First-principles data

harmonic transition-state theory on rev-vdW-DF2 predicts that the reaction Ru(EtCp)* + H* → Ru* + EtCpH* on Ru(10-11) (EtCpH: 1-ethylcyclopentadiene) (remark: this method missed its lab check on barriers; the saddle is only one stage's, and another may be higher; DFT didn't follow the whole path) has a log₁₀(k_1/s⁻¹), forward step, per site with θ = 1 for each adsorbed reactant, T = 200 °C of -12.6, a log₁₀(k_1/s⁻¹), forward step, per site with θ = 1 for each adsorbed reactant, T = 300 °C of -8.4, a log₁₀(k_1/s⁻¹), forward step, per site with θ = 1 for each adsorbed reactant, T = 400 °C of -5.4 and a 300 °C reverse rate constant per site at unit coverages, log10(k/s⁻¹) of -2.7.
harmonic transition-state theory on optB88-vdW//rev-vdW-DF2 gives MoOF2* dissociation to MoF2* + O* at the (110) surface of molybdenum (remark: the same calculation in rev-vdW-DF2 missed its lab check on barriers; the saddle has no imaginary mode on a rigid slab; the barrier may be too low, as DFT didn't follow the whole path) a log10 k_f(200 °C) in s⁻¹ of 10.1, a log10 k_f(300 °C) in s⁻¹ of 10.5, a log10 k_f(400 °C) in s⁻¹ of 10.8 and a 300 °C reverse rate constant per site at unit coverages, log10(k/s⁻¹) of 4.7.